Calculated properties

harmonic transition-state theory on optB88-vdW//rev-vdW-DF2 predicts that the step with initial state cyclo[C(C(CH)(CH3))CHCHC(CH2)CHCH]* and final state cyclo[C(C(C)(CH3))CHCHC(CH2)CHCH]* + H* on Ru (10-11) (remark: the same calculation in rev-vdW-DF2 missed its lab check on barriers) has a 200 °C forward rate constant, log10(k/s⁻¹) of 8.7, a 300 °C forward rate constant, log10(k/s⁻¹) of 9.4, a 400 °C forward rate constant, log10(k/s⁻¹) of 10.0 and a log10 k_b (s⁻¹ per site, unit coverages) at 300 °C of 6.7.